Calculated properties

* BiTlF<sub>6</sub> [No. 225], ε_[001] = +1.2%, uniaxial: PBEsol cell volume per atom 21.6 Å³ per atom
* zinc-blende manganese mononitride: SevenNet-0 (machine-learned potential) polycrystalline longitudinal sound velocity 5.693 km/s, v<sub>t</sub> (polycrystal) 1.534 km/s, Debye temperature from elastic wave velocities 243.3 K
* HfPd [No. 129], +3% biaxial (110) strain at constant perpendicular cell length: HSE06 near-Fermi-level density of states (DOS, window half-width ≈ 0.2 eV) 0.598 states/eV per atom, mean carrier speed at the Fermi energy 2.914 10⁵ m/s, strain energy E<sub>s</sub> 32.13 meV/atom, average in-plane normal stress (+ tensile, − compressive) 8.674 GPa
* PtPbO3 [Cmcm], on the lattice of BaPtO3: r²SCAN electron effective mass 0.81 m0
* Ca<sub>3</sub>AlO<sub>4</sub>F [No. 140]: PBEsol E<sub>f</sub> -3.15 eV per atom
* carbon disulphide [No. 64]: HSE06+D3 cell volume per atom 29.5 Å³ per atom
* Cu<sub>2</sub>SiSe<sub>4</sub> [No. 121], biaxially strained by +0.8% in the (110) plane: HSE06 near-Fermi-level density of states (DOS, window half-width ≈ 0.2 eV) 0.631 states/eV per atom
* Ga<sub>4</sub>B<sub>2</sub>P<sub>5</sub>Sb [No. 156]: HSE06 near-Fermi-level density of states (DOS, window half-width ≈ 0.4 eV) 0.076 states/eV per atom